DFT results

At the r2SCAN level, Fe7Ni (space group No. 229) shows a magnetic moment of 2.45 μB/atom. At the r2SCAN+U level, NaCu4O(PO4)2Cl (space group No. 14) shows a magnetic moment of 0.00 μB/atom. According to r2SCAN, Mg2PtGa (space group No. 194) has a magnetic moment of 0.00 μB/atom. At the HSEsol level, ordered In0.25Al0.75Te (space group No. 186) shows a magnetic moment of 0.00 μB/atom. According to r2SCAN, Hf2CoIn (space group No. 12) has a magnetic moment of 0.00 μB/atom. According to r2SCAN, Ho2GaSe (space group No. 63) (remark: 4f moments left out) has a magnetic moment of 0.00 μB/atom. At the HSE06 level, LiCu2AsS4 (space group No. 121) shows a magnetic moment of 0.00 μB/atom. According to r2SCAN, HfNbB2 (space group Amm2) has a magnetic moment of 0.00 μB/atom. According to r2SCAN+D4, TiAsTe (space group No. 71) has a magnetic moment of 0.00 μB/atom. According to r2SCAN, Pd4InGe (space group No. 62) has a magnetic moment of 0.00 μB/atom. According to r2SCAN, GeS2 (space group No. 122) has a magnetic moment of 0.00 μB/atom. According to r2SCAN, cuprite Cu2O has a magnetic moment of 0.00 μB/atom.